Compound & Symmetry & Theory & Direct absorption edge (α = 1 μm⁻¹) [eV] & Computed energy difference ΔE (absorption onset minus band gap) [eV] & Direct absorption edge (α = 10 μm⁻¹) [eV] & α at 589 nm (direct transitions only) [per μm] & Maximum theoretical PV efficiency for a 0.5-micrometer-thick absorber (direct absorption only) [%] \\
\hline
CrLi₅F₈ & #65 & r²SCAN+U shifted to the HSE06 gap & 8.35 & 2.30 & 8.54 & 0.00 & 0.0 \\
ordered RaTe₀.₅S₀.₅ & #166 & r²SCAN+rVV10 shifted to the HSE06 gap & 2.83 & 0.24 & 3.21 & 0.00 & 5.9 \\
Ba2MnSi2O7 & P-421m & r²SCAN+U shifted to the HSE06 gap & 5.86 & 1.45 & 6.97 & 0.00 & 0.0 \\
C₂H₈I₂N₄S₂ & #15 & r²SCAN+rVV10 shifted to the HSE06 gap & 3.37 & 0.21 & 3.48 & 0.00 & 1.9 \\
C18H34B2FeN2 & P-1 & r²SCAN+rVV10 shifted to the HSE06 gap & 5.73 & 0.92 & 6.15 & 0.00 & 0.0 \\
YPbF₅ & #15 & r²SCAN shifted to the HSE06 gap + spin-orbit coupling & 6.26 & 0.21 & 6.34 & 0.00 & 0.0 \\
BaCoAs₂O₈ & #148 & r²SCAN+U shifted to the HSE06 gap & 2.87 & 0.09 & 3.06 & 0.00 & 6.2 \\
TaCeSr₂O₆ & #14 & r²SCAN+U shifted to the HSE06 gap & 4.45 & 1.68 & 6.41 & 0.00 & 2.2 \\
Y₂NBr₃ & #12 & r²SCAN+rVV10 shifted to the HSE06 gap & 3.30 & 0.48 & 4.90 & 0.00 & 1.5 \\
CoNiKCl₆ & #149 & r²SCAN+U+rVV10 shifted to the HSE06 gap & 3.33 & 0.09 & 3.57 & 0.00 & 2.0 \\
CdAgNaF₄ & #74 & r²SCAN shifted to the HSE06 gap & 4.00 & 0.43 & 6.62 & 0.00 & 0.3 \\
C₁₅H₁₁ClO₄ & #4 & r²SCAN+rVV10 shifted to the HSE06 gap & 4.27 & 0.54 & 4.38 & 0.00 & 0.0 \\